Calculations on orthorhombic ZrCrSi4C6 (Pmm2, #25) (-2% uniaxial strain along [001]) with r2SCAN-L yield a magnetic moment per atom of 0.2 μ_B/atom.
Calculations on monoclinic SnZn5S3TeSe2 (Cm, #8) with PET-OMat-S (machine-learned potential) yield a volume per atom of 25 A^3/atom.
Calculations on trigonal ordered Cs0.5K0.5Te0.5Se0.5 (P3m1, #156) (+1.2% uniaxial strain along [11-20]) with r2SCAN yield a me* of 0.37 m_e.
With r2SCAN, we obtain for monoclinic Cu2In3Si2 (C2/m, #12) an average distance from the Si site to its 10 nearest neighbors of 2.850 angstrom.
Calculations on orthorhombic HfZr2C2 (Immm, #71) with HSE06 yield a volume per atom of 15 A^3/atom.
Calculations on VMnCoPd (Pmmm) (on the lattice of VMnCoNi) with r2SCAN (remark: doubtful: it relaxed to a cell whose proportions differ from the given one's by over 8%) yield a magnetic moment per atom of 0.7 μ_B/atom.
With HSE06, we obtain for trigonal Ta2AgTe4 (P3m1, #156) a calculated bandgap of 0.0 eV.
Calculations on monoclinic ordered Mg0.25Zn0.75Se0.125S0.125Te0.75 (Cm, #8) with r2SCAN yield a volume per atom of 28 A^3/atom.
Calculations on Au4Cu2Li3 (C2/m) with r2SCAN yield a calculated bandgap of 0.0 eV.
With PBEsol, we obtain for tetragonal CdAs2 (I4_122, #98) (+2% biaxial strain in the (110) plane) a volume per atom of 25 A^3/atom.
Calculations on trigonal ordered GeMgSe0.5Te1.5 (P3m1, #156) with PET-OMAD-S (machine-learned potential) (remark: doubtful: it includes the strain energy of another functional's geometry) yield a heat of formation of -0.3 eV atom⁻¹.
Calculations on tetragonal ordered Ga0.2Al0.8P0.4As0.6 (I-4m2, #119) with PBEsol+D3(BJ) (remark: doubtful) yield a me* of 0.32 m_e.
Calculations on ThZrTiO6 (Cm) (+1.6% uniaxial strain along [100]) with r2SCAN (remark: doubtful: two programs disagree under PBEsol) yield a me* of 3.90 m_e.
Calculations on rhombohedral MoGaO2 (R-3m, #166) with PET-MAD-S 1.6 (machine-learned potential) yield a volume per atom of 11 A^3/atom.
With r2SCAN, we obtain for trigonal TiNbNi2Cu2 (P-3m1, #164) a volume per atom of 13 A^3/atom.
Calculations on epsilon-Ti2N (+2.4% biaxial strain in the (110) plane) with r2SCAN yield an a of 4.974 angstrom, a cell length c of 3.100 angstrom, a D_calc of 4.755 g/cc, an avg. NN distance rNN of 2.083 angstrom, a shortest Ti–neighbor distance in the first coordination shell of 2.056 angstrom and a d_max from Ti to its first coordination shell of 2.128 angstrom. Experimentally, unstrained Ti2N (P42/mnm) has a density of 4.913 g/cm³ (X-ray density). Experimentally, unstrained Ti2N (rutile, P42/mnm) has a = 4.945, c = 3.034 Å.